Calculated properties

harmonic transition-state theory on optB88-vdW//rev-vdW-DF2 run on breakdown of CHOH already adsorbed on ruthenium (101̄1) into CH* and OH* (remark: the same calculation in rev-vdW-DF2 missed its lab check on barriers) finished: lg(k_fwd/s⁻¹) at 200 °C = 11.0, lg(k_fwd/s⁻¹) at 300 °C = 11.4, lg(k_fwd/s⁻¹) at 400 °C = 11.6, log10 of the reverse rate coefficient in s⁻¹ per surface site at 300 °C, for unit coverages of the reacting species = -4.2
harmonic transition-state theory on RPBE//rev-vdW-DF2 run on *MoO₂Br₂ → *MoO₂Br + *Br on Mo(110) predosed with oxygen to 10.7 atoms nm⁻², 1.12 nm² cell (remark: the layer rearranges into a higher form than its reference, and a lower one may exist; it may split as it lands; the layer has a lower arrangement that the search missed; the barrier may be too high, as the path starts above the reactants' lowest state) finished: lg(k_fwd/s⁻¹) at 200 °C = 5.9, lg(k_fwd/s⁻¹) at 300 °C = 7.1, lg(k_fwd/s⁻¹) at 400 °C = 8.0